compound	case	functional	remark	infrared intensity gained (per cell, as that of one line of the same height) [km/mol]
hydrogen-terminated silicon (100)-(2×1) with one hydrogen atom at each end of every dimer	gain peak (mostly the umbrella of CH3 bonded to C) in the infrared difference spectrum (after less before, reacting groups only, field normal to the surface, 20 cm-1 line width) of the step Si-H* + Si(nPr)Cl3 → Si-Si(nPr)Cl2* + HCl, 1.2 nm² supercell	r2SCAN+rVV10	not checked against measurements; the product may have lower forms	2.5
(101)-oriented alpha-cristobalite SiO₂ with 4.9 Q3 Si-OH surface sites per nm²	gain peak (mostly the antisymmetric C-H stretch of CH3 bonded to C) in the infrared difference spectrum (after less before, reacting groups only, field normal to the surface, 20 cm-1 line width) of the step O-H* + Ru(EtCp)(dmpd) → O-Ru(dmpd)* + EtCpH (dmpd = 2,4-dimethylpentadienyl), 1.6 nm² supercell	r2SCAN+rVV10	not checked against measurements; the product may have lower forms	5.6
p(2×2) asymmetric-dimer phase of bare Ge(100)	gain peak (mostly the antisymmetric C-H stretch of CH3 bonded to C) in the infrared difference spectrum (after less before, reacting groups only, field normal to the surface, 20 cm-1 line width) of the step Hf(NEtMe)4 → Hf(NEtMe)3* + NEtMe*, 1.3 nm² supercell	r2SCAN+rVV10	not checked against measurements; the product may have lower forms	30